Simulation summary

| Compound | Symmetry | System | Functional | Result |
|---|---|---|---|---|
| TiRu3O8 | P2/m | neutral V_Ru (site 1 of 2), pure-element reservoirs, 48-atom supercell | DFT (PBEsol) | formation energy 2.75 eV |
| rhombohedral perovskite BiAlO3 | - | Ag_Al, on 1 of 8 sublattice sites | BEEF-vdW | net spin moment of the cell 1.998 μB; largest spin moment on one atom 0.725 μB |
| FeCo4 | I4/m | (110) surface plane, thickness t = 13.2 Å | DFT (PBEsol) | work function 4.51 eV |
| La3W2N6 | I4/mmm | - | DFT (PBEsol) | formation energy -1.26 eV per atom |